Computed values

- intrinsic (111) stacking fault in compositionally disordered zinc-blende Cd0.75Hg0.25Te, neglecting segregation: PBEsol on r²SCAN geometries (remark: the same calculation in r2SCAN missed its lab check) SFE 15.2 mJ/m²